DFT results

orthorhombic NdOSe (Cmce) | r2SCAN+D4 (remark: 4f moments left out) | net magnetic moment 0.00 μB per atom